First-principles data

| Formula | Space group | Case | Theory | Remark | Result |
|---|---|---|---|---|---|
| CdNbI4 | C2/m | - | TASK | doubtful: a missing or small moment may come from starting with too little spin, or none | density of states within about 0.2 eV of the Fermi level 0.758 states/eV per atom |
| PbCu8 | I4/mmm | - | PBEsol | - | density of states within about 0.2 eV of the Fermi level 0.301 states/eV per atom |
| Au2Ba3P4 | C2/m | - | HSE06 | doubtful | density of states within about 0.2 eV of the Fermi level 0.301 states/eV per atom |
| Ga2Mn | P4/mmm | - | PBEsol | - | density of states within about 0.2 eV of the Fermi level 0.484 states/eV per atom; mean Fermi velocity 4.067 10⁵ m/s; spin polarisation near the Fermi level -4.57 %; largest spin moment on one atom 1.369 μB |
| PbSnAs2 | R3m | - | rVV10 | - | density of states within about 0.2 eV of the Fermi level 0.552 states/eV per atom; mean Fermi velocity 6.756 10⁵ m/s; elastic constant C11 63.26 GPa; elastic constant C12 21.23 GPa; elastic constant C13 23.37 GPa; elastic constant C33 73.14 GPa |
| Sn6CSe2 | C2/m | - | TM | - | density of states within about 0.2 eV of the Fermi level 0.357 states/eV per atom |
| Au4HfScSi2 | Amm2 | (001) in-plane biaxial strain of -2.4%, no out-of-plane cell relaxation | r2SCAN | - | density of states within about 0.2 eV of the Fermi level 0.241 states/eV per atom; energy relative to the unstrained cell 23.85 meV/atom; mean in-plane stress, positive in tension -9.778 GPa |
| U2NiZnSn2 | P-6m2 | +1% biaxial strain in the (0001) plane | WC | - | density of states within about 0.2 eV of the Fermi level 1.334 states/eV per atom; spin polarisation near the Fermi level 28.92 %; largest spin moment on one atom 2.015 μB |